Calculated properties

## a-InGaZnO (In:Ga:Zn = 1:1:4), Zn atom (bonded to 4 O at 1.96 to 2.00 Å), pristine structure from quench run 6
HSE06 on r2SCAN geometries results
remark: such values missed their lab check; a learned potential made the glass
⁶⁷Zn quadrupole coupling constant (C_Q): -19.6 MHz

## the reaction 1/2 [Cu(iPr-amd)]2(g) + 1/2 AlCl3(g) → Cu(s) + 1/2 AlCl(g) + CH3CH(CH3)NC(CH3)NC(CH3)CH3(g) + HCl(g), iPr-amd: N,N'-diisopropylacetamidinate
ωB97M(2) with measured sublimation enthalpies results
remark: the same calculation in ωB97M-V missed its lab check
reaction enthalpy at 298 K: 2.60 eV

## CF₄ on the fluorinated rutile SnO₂(110) surface carrying 4.7 terminal and 4.7 bridging F atoms per nm², molecular adsorbate, areal density 0.78 nm⁻²
ωB97M-V//r2SCAN+rVV10 results
remark: not checked against measurements; depends on the slab's thickness
energy of adsorption, negative when adsorption is favorable: -0.23 eV

## diffusion of the Cu vacancy in bulk θ-CuAl2
DFT (PBEsol) results
remark: the same calculation in r2SCAN missed its lab check
diffusion barrier: 0.78 eV

## Ca/Hf co-substituted Al₀.₇₅Sc₀.₂₅N in the layered hexagonal phase, kept flat, with cation-site fractions of 8.33% and 8.33%, respectively, stress-free, Al₂₈Sc₁₂Hf₄Ca₄N₄₈ SQS supercell, one configuration
DFT (r2SCAN) results
remark: not checked against measurements
relative energy with respect to the wurtzite phase: 88.3 meV per formula unit

## beta-Ga2O3 (C2/m), In on Ga's site next to Zn on Ga's site, charge 0, spin 1/2, on the Ga site with 4 O at a mean 1.84 Å and the Ga site with 6 O at a mean 2.00 Å, about Cs symmetry, nucleus: Ga with 4 O at 1.83 to 1.87 Å, 4.44 Å from the atom with the most spin, mean of 2 alike
PBEsol on HSE06 geometries results
remark: the sign means little, as η is near 1
⁶⁹Ga quadrupolar coupling constant CQ: -14.3 MHz

## hydroxylated monoclinic HfO2(-111), with 2.3 terminal OH and 2.3 bridging OH per nm², band of the Zr-O stretch of O bonded to two Hf and Zr (mixed with the skeletal bend at Hf bonded to Cl and six O; one mode per cell) at the reacting site after the step O-H* + ZrCl4 → O-ZrCl3* + HCl, 1.3 nm² cell
DFT (PBEsol) results
remark: the product may have lower forms
d_avg of the bonds involved in the stretching mode: 1.995 angstrom

## F migration from adsorbed ZrF₄ to adsorbed Al(CH₃CH(CH₂)CH₃)3 to give Al(CH₃CH(CH₂)CH₃)3F* + ZrF₃* on Al-terminated D023-ZrAl₃(110)
harmonic transition-state theory on r2SCAN+rVV10//rev-vdW-DF2 results
remark: the same calculation in rev-vdW-DF2 missed its lab check on barriers; the path may rise further; only an estimate, as no saddle converged; a reactant or product has no intact minimum
log10 of the backward rate constant in site⁻¹ s⁻¹ at 300 °C and unit coverages: 2.0

## RhAl (#221), interstitial sulfur (Sᵢ), lowest-energy site, S coordinated by 2 Al and 4 Rh, S from H₂S with H₂ as by-product
r2SCAN+rVV10 on rescaled r2SCAN geometries results
remark: not checked against measurements; the small cell strains the interstitial, raising its energy
E_sol (no ZPE): 5.87 eV
solution energy including r2SCAN zero-point energy: 5.81 eV

## polar orthorhombic (Pca21) Hf0.5Zr0.5O2 with N on 3.12% of the anion sites and compensating vacancies on 1.56% of the O sites, (111) film at +2% biaxial strain, one quasi-random Hf16Zr16O61N2 cell, uniform polarization reversal through the tetragonal structure
DFT (PBEsol) results
remark: the same calculation in r2SCAN+rVV10 missed its lab check; real films switch at far lower fields
ideal coercive field from the steepest point of the switching energy profile, forward: 9.8 MV/cm
ideal coercive field from the steepest point of the switching energy profile, backward: 6.5 MV/cm

## 2H-WSe₂, nitrogen dopant on a selenium site complexed with a rhenium dopant on a tungsten site (N(Se)–Re(W)), polytype 2H, measured unit-cell dimensions, charge q = 0
DFT (r2SCAN) results
Se Bader charge averaged over 2 atoms located 4.2 Å from the center of the defect: -0.56 e
atoms-in-molecules (AIM) charge of one tungsten atom 4.2 Å from the defect's center: 1.11 e

## clean bixbyite In₂O₃(111) surface, surface O atom (bonded to 3 In, and to Mo of the adsorbate; 0.3 Å below the adsorbate-free surface's top heavy atom) beside intact adsorbed MoO2Cl2, coverage 0.56 × 10¹⁴ cm⁻²
PBEsol ΔSCF on r2SCAN+rVV10 geometries results
remark: its lab check passed, but had no case like this; at best metastable, as a reacted form is lower
O 1s core ionization energy (relative to the vacuum level of the surface with no adsorbate, calibrated using one experimental peak): 536.12 eV
binding energy offset of the oxygen 1s photoemission peak from the substrate's own peak: 1.01 eV

## amorphous In-Ga-Zn oxide (In:Ga:Zn = 1:2:1), O atom (bonded to 1 In, 1 Ga and 1 Zn; 3.94 Å from the defect) at interstitial H (charge +1; as a hydroxyl; nearest metals Ga at 2.4 Å, Ga at 2.5 Å, Zn at 2.9 Å, In at 3.1 Å and Ga at 3.2 Å)
DFT (r2SCAN) results
remark: such values missed their lab check; a learned potential made the glass; the sign means little, as η is near 1
C_Q(¹⁷O): 5.34 MHz
quadrupolar asymmetry parameter ηQ: 0.91

## hydrogen-passivated Si(100)-2×1 surface with one H bonded to each dimer Si atom, reaction Si-H* + Al(OiPr)3 → Si-Al(OiPr)2* + iPrOH (ligand exchange on a hydrogen-ended surface), computational cell spanning 1.18 nm^2
rev-vdW-DF2//r2SCAN+rVV10 results
remark: not checked against measurements
reactant adsorption energy (negative if bound): -0.77 eV
net energy change from isolated reactants to isolated products: 0.44 eV
energy change on going from infinitely separated reactants to surface-bound products, before any desorb: -0.72 eV
energy of desorption of the volatile reaction product: 1.16 eV

## a single Co adatom on Mo(110) with Ag in a quarter of its top layer
transition-state theory on RPBE with r2SCAN+rVV10's prefactor results
remark: not checked against measurements; functionals disagree on its spin; the added element's arrangement is assumed
adatom hop rate per path along the easy diffusion direction at 25 °C: 1.6e-06 s⁻¹
adatom hop rate per path along the easy diffusion direction at 100 °C: 0.0078 s⁻¹
adatom hop rate per path along the easy diffusion direction at 250 °C: 120 s⁻¹
adatom hop rate per path along the easy diffusion direction at 400 °C: 27000 s⁻¹

## shorted MIM capacitor with a wurtzite Al₀.₆₇Sc₀.₃₃N(0001) dielectric and Mo(110) electrodes, 8 cation planes thick, ordered alloy with zigzag chains of the rarer cation, at -1% biaxial strain, bcc Mo strained to fit the film, abrupt single-domain model, planes counted from the interface that the polarization points away from
r2SCAN+rVV10 results
remark: not checked against measurements; the electrode is strained by up to 5.3%
out-of-plane polar displacement of cations relative to anions in cation layer 1: 0.55 angstrom
out-of-plane polar displacement of cations relative to anions in cation layer 2: 0.52 angstrom
out-of-plane polar displacement of cations relative to anions in cation layer 3: 0.53 angstrom
out-of-plane polar displacement of cations relative to anions in cation layer 4: 0.53 angstrom
out-of-plane polar displacement of cations relative to anions in cation layer 5: 0.52 angstrom
out-of-plane polar displacement of cations relative to anions in cation layer 6: 0.52 angstrom

## zinc blende AlN co-doped with 4.17% Sr and 4.17% Ti on the cation sites, stress-free, Al₄₄Sr₂Ti₂N₄₈ SQS supercell, one configuration
DFT (LDA) results
remark: not checked against measurements
relative energy with respect to the wurtzite phase: 67.1 meV per formula unit

## Zn substituting for Ru at the Σ3 (111)[1-10] symmetric tilt grain boundary in CsCl-type RuAl, 3.24 solute atoms per nm²
PBEsol + Landauer transport results
remark: the same calculation in r2SCAN missed its lab check on pure metals' clean boundaries; may not be converged
change in specific resistance relative to the clean grain boundary: 0.46 fΩ m²
specific resistance: 1.96 fΩ m²
mean electron reflection probability: 73.1 %
G/A (Landauer): 0.3728 ×10¹⁵ S/m²

## a-InGaZnO (In:Ga:Zn = 2:1:2), O atom (of a hydroxyl; neighbours Zn at 2.07 Å (which has 3 O), In at 2.24 Å (6 O), Zn at 2.25 Å (5 O); H at 0.966 Å; 0.97 Å from the defect) at interstitial H (charge -1; as a hydroxyl; nearest metals Zn at 2.6 Å, Zn at 2.7 Å, In at 2.7 Å, Ga at 3.0 Å and Zn at 3.2 Å)
DFT (r2SCAN) results
remark: not checked against measurements; a learned potential made the glass; it may ionize in a larger cell; metals trap two of the electrons, and in HSE06 such forms are almost never as stable as charge +1; includes a lasting rearrangement of the glass; without the cell's charged background, about 0.2 eV higher per unit of positive charge; with the core hole its sign may differ
O 1s binding energy shift in the initial-state approximation, relative to the O mean in the pristine film: 0.60 eV
initial-state O 1s core-level binding energy shift relative to the same atom in the defect-free structure: 1.03 eV

## cubic BN (F-43m) with S on 6.25% of the N sites (5.3×10²¹ cm⁻³), periodic array of neutral dopants, at the undoped r2SCAN lattice, no spin-orbit coupling
LAK on r2SCAN geometries results
remark: not checked against measurements
rigid-band Fermi level above the CBM of the pristine host at the same electron density: 1.097 eV
rigid-band density of states at the Fermi level of the undoped host at the same electron concentration: 8.2e+21 per eV per cm³

## gaseous AlMe2(NHtBu), name: (tert-butylamido)dimethylaluminium
binary-encounter-Bethe (BEB) theory on G0W0 levels//ωB97X-D3(BJ) results
remark: not checked against measurements
total ionisation cross section σ_ion for 10 eV electrons: 0.180 Å²
total ionisation cross section σ_ion for 12 eV electrons: 0.895 Å²
total ionisation cross section σ_ion for 15 eV electrons: 3.40 Å²
total ionisation cross section σ_ion for 20 eV electrons: 9.11 Å²
total ionisation cross section σ_ion for 30 eV electrons: 17.0 Å²
total ionisation cross section σ_ion for 50 eV electrons: 23.1 Å²

## (101) surface of α-cristobalite SiO₂ with 4.9 Q³ silanols per nm², reaction O-AlMe(OH)* + H2O → O-Al(OH)2* + CH4 (co-reactant's ligand exchange; following O-H* + AlMe3 → O-AlMe2* + CH4 and then O-AlMe2* + H2O → O-AlMe(OH)* + CH4; the grafted Al is bonded to one O and one OH of the surface), computational cell spanning 1.63 nm^2
transition-state theory on HSE06-D3(BJ)//r2SCAN+rVV10 results
remark: r2SCAN+rVV10 missed its lab check on barriers
lg(r/s⁻¹) per vacant site for reaction from the gas phase at 200 °C and 1 Torr: -1.4
lg(r/s⁻¹) per vacant site for reaction from the gas phase at 300 °C and 1 Torr: -0.9
lg(r/s⁻¹) per vacant site for reaction from the gas phase at 400 °C and 1 Torr: -0.5
common logarithm of the rate coefficient in s⁻¹ for reaction from the adsorbed state at T = 100 °C: -4.3
common logarithm of the rate coefficient in s⁻¹ for reaction from the adsorbed state at T = 200 °C: -0.8
common logarithm of the rate coefficient in s⁻¹ for reaction from the adsorbed state at T = 300 °C: 1.6

## a-InGaZnO (In:Ga:Zn = 2:3:1), Ga atom (bonded to 4 O at 1.82 to 1.87 Å) (the higher in coupling of 2 such), pristine structure from quench run 5
DFT (r2SCAN) results
remark: such values missed their lab check; a learned potential made the glass
NQCC C_Q for Ga-71: 7.4 MHz
quadrupolar asymmetry parameter ηQ: 0.45

## surface reaction Rh(CH₂CHCH₂)₂* + H* ⟶ Rh(CH₂CHCH₂)* + CH₃CHCH₂* on the Rh(100) slab
harmonic transition-state theory on optB88-vdW//rev-vdW-DF2 results
remark: the same calculation in rev-vdW-DF2 missed its lab check on barriers; the saddle is only one stage's, and another may be higher; DFT didn't follow the whole path
log10 of the forward reaction rate per site in s⁻¹ at unit coverages and 200 °C: 3.4
log10 of the forward reaction rate per site in s⁻¹ at unit coverages and 300 °C: 5.1
log10 of the forward reaction rate per site in s⁻¹ at unit coverages and 400 °C: 6.2
log10 of the backward rate constant in site⁻¹ s⁻¹ at 300 °C and unit coverages: 7.3